Calculations on rhombohedral B6NbTi2 (space group No. 166) with r2SCAN (remark: doubtful: it includes the strain energy of another functional's geometry) yield an energy of mixing from TiB2 and NbB2 in the P6/mmm structure of -16.95 meV/atom.